First-principles data

crystal; symmetry; system; theory; remark; result
gas-phase dissociative electron attachment e⁻ + TiCl3(SMe) → TiCl2(SMe)⁻ + Cl; -; -; r²SCAN-D4//ωB97X-D3(BJ); not checked against measurements; thermochemical threshold energy at 0 K 2.65 eV
the gas-phase ligand exchange RhCl(PF3)2 + SiH2Cl2 → RhH(PF3)2 + SiHCl3; -; -; r²SCAN-D4//ωB97X-D3(BJ); not checked against measurements; reaction enthalpy at 298 K 11.2 kJ/mol
an isolated pair of neutral Sr and Tl atoms; -; lowest electronic state found, relative to the separate atoms; scalar-relativistic r²SCAN; not checked against measurements; "interaction energy (0.8 Å apart) 703.3 eV; interaction energy (0.9 Å apart) 434.0 eV; interaction energy (1 Å apart) 274.6 eV"
ZnO:Mo (P6₃mc) with [Mo] = 8.8×10²⁰ cm⁻³ (2.08% of Zn sites); -; non-SOC calculation, ordered array of neutral impurities, host at its undoped r2SCAN lattice constants; r2SCAN; not checked against measurements; dopant scattering potential for electrons (rms matrix element times cell volume, between states 0.60 Å⁻¹ apart and 1.05 eV from the band edge) 21 eV Å³
bixbyite In2O3; -; copper dopant on an indium site, charge +1, spin 3/2, on the In site with 6 O at a mean 2.18 Å, about C1 symmetry, nucleus: In with 5 O at 2.09 to 2.18 Å, 3.49 Å from the atom with the most spin; PBEsol on HSE06 geometries; "the ground state is unsure; not a gapped ground state in this method"; "quadrupole coupling eQVzz/h of ¹¹⁵In -134 MHz; net spin on the atom (in its Voronoi cell) 0.000 electrons"
reaction of adsorbed cyclo[C(CH2CH3)CH(O)CHCHCHCH] with adsorbed O to adsorbed cyclo[C(CH2CH2)CH(O)CHCHCHCH] and OH on Ru(10-11); -; -; harmonic transition-state theory on RPBE//rev-vdW-DF2; -; "log10 of the forward rate constant in s⁻¹ (200 °C, per site at unit coverages) -5.2; log10 of the forward rate constant in s⁻¹ (300 °C, per site at unit coverages) -2.2; log10 of the forward rate constant in s⁻¹ (400 °C, per site at unit coverages) -0.1; log10 of the backward rate constant in s⁻¹ (300 °C, per site at unit coverages) 3.8"
polar orthorhombic (Pca21) Hf0.5Zr0.5O2 with Gd on 6.25% of the cation sites and compensating vacancies on 1.56% of the O sites; -; (111) film at 0% biaxial strain, one quasi-random Hf15Zr15Gd2O63 cell, uniform polarization reversal through the tetragonal structure; LDA; "the same calculation in r2SCAN+rVV10 missed its lab check; real films switch at far lower fields"; "intrinsic coercive field from the path's steepest slope (forward) 9.5 MV/cm; intrinsic coercive field from the path's steepest slope (backward) 8.1 MV/cm"
cubic RuAl; #221; rhodium dopant on an aluminum site; r²SCAN + defect scattering theory; not checked against measurements; residual resistivity in the dilute limit 7.09 μΩ cm per at.%
AuCu3-type YPd3; -; r2SCAN-optimized geometry; LAK + Boltzmann transport with a constant mean free path; the same calculation in r2SCAN missed its lab check; "apparent carrier density from the size of the mean Hall coefficient at 295 K 4.69 ×10²² cm⁻³; Hall mobility at 295 K per nm of mean free path 0.798 cm²/(V s)"
OH-terminated amorphous SiO2 (4.1 OH nm⁻²); -; "reaction Ru(dmbd)(CO)3 → Ru(dmbd)(CO)2* + CO (Ru(dmbd)(CO)3 = tricarbonyl(2,3-dimethylbutadiene)ruthenium) at a full inhibitor layer of bis(dimethylamino)dimethylsilane (bound by SiMe2(NMe2)2 + H* → SiC4H12N* + C2H7N; 2.1 per nm²), supercell area 1.45 nm², p_gas = 10 Pa"; transition-state theory on optB88-vdW//r²SCAN+rVV10; "not checked against measurements; one patch of a glass that a learned potential made; the slab has a lower form; with estimated vibrations"; log10 of the rate constant of the reaction from the adsorbed state in s⁻¹ (250 °C) -10.6
one Cr atom on free-standing pristine monolayer InSe; -; where it lands, in a periodic sheet of 64 atoms; HSE06+rVV10 on r²SCAN+rVV10 geometries; -; "highest filled level relative to the vacuum (on the atom's side) -5.37 eV; lowest empty level relative to the vacuum (on the atom's side) -4.03 eV"
the gas-phase dissociative electron attachment e⁻ + CrH → Cr + H⁻; -; -; r²SCAN-D4//ωB97X-D3(BJ); not checked against measurements; thermochemical threshold energy at 0 K 1.47 eV